Calculated properties

MoPtPdNi (P4mm), (110) surface, 5.7 Å film
functional: HSE06 hybrid DFT
remark: doubtful: it includes the strain energy of another functional's geometry
surface energy: 2.31 J/m2

scandium vanadium boride (ScV2B6) (P6/mmm)
functional: DFT (PBEsol)
mean atomic volume: 8.3 Å^3/atom

WRuCu2Al6 (Amm2), (010) surface, 8.5 Å film
functional: SOGGA
average DOS within approximately ±0.2 eV of the Fermi level: 0.478 states/eV per atom

potassium chloride (KCl)
functional: DFT (PBEsol)
bulk modulus: 19 GPa
lab value: bulk modulus 17 GPa (single crystal, from elastic constants)

In2TeSe (P2/m)
functional: rev-vdW-DF2
Hill-averaged shear modulus GH: 11.70 GPa
VRH Young's modulus: 30.01 GPa
frequency of the highest optical mode at Γ in the computed cell: 206.4 cm⁻¹
ΔE_mix vs. R-3m InTe and R-3m InSe: 8.14 meV per atom
Voigt-Reuss-Hill Poisson ratio ν_VRH: 0.282

francium lutetium sulfide (FrLuS2), slab cut parallel to the (11-20) plane, film thickness ~8 Å, plane indexed on the ordered lattice, K replacing the outermost Fr atoms
functional: SG4
electron affinity (EA): 2.08 eV

intermetallic YTiNbIr2(1 0 0) surface (I-4m2), 6.5 Å thick film
functional: HSE06 hybrid DFT
work function: 4.13 eV

intermetallic Pd2Pt6In (Imm2)
functional: r2SCAN meta-GGA
average DOS within approximately ±0.4 eV of the Fermi level: 0.936 states/eV per atom
Hill-averaged shear modulus GH: 64.69 GPa
VRH Young's modulus: 177.4 GPa
ΔE_mix vs. I4/mmm Pt8In and I4/mmm Pd8In: -23.71 meV per atom
Voigt-Reuss-Hill Poisson ratio ν_VRH: 0.371
longitudinal sound speed in the polycrystalline material: 4.217 km s⁻¹

intermetallic TiTaNbIr(1 1 0) surface (F-43m), 11.2 Å thick film
functional: DFT (PBEsol)
work function: 4.50 eV

ScInN2 (P3m1), (11-20) surface, 7.1 Å film
functional: r²SCAN+D3(BJ)-ATM
electron affinity (EA): 3.22 eV

intermetallic Ru5Ni3 (P3m1)
functional: DFT (PBEsol)
remark: without LO-TO splitting
ω_max(Γ): 289 cm⁻¹

Cs2BaI4 (C2/m), (010) surface, 7.6 Å film
functional: HSE06 hybrid DFT
electron affinity (EA): 1.96 eV

intermetallic Li2BaSrBi2 (C2/m)
functional: MS-PBEl
mean atomic volume: 31.9 Å^3/atom

lanthanum ruthenium silicide (LaRuSi2) (P2_1/m), (0 1 0)-oriented surface, 6.1 Å thick film
functional: r²SCAN+SOC
work function: 3.71 eV

Y5NiSe4 (I4/m)
functional: r2SCAN meta-GGA
heat of formation: -1.73 eV atom⁻¹

tin germanide (SnGe3) (Pmm2), (1 1 0)-oriented surface, H-terminated 10.6 Å slab
functional: HSE06 hybrid DFT
E_vac − E_VBM: 4.81 eV